DFT results

* monoclinic Tl$_{2}$TeSeO$_{6}$F$_{2}$ (space group Pm): r²SCAN+D3(BJ) (remark: doubtful: the cell and its end members may not have kept one structure) energy of mixing from TlSeO3F and TlTeO3F in the P21/m structure -0.704 meV/atom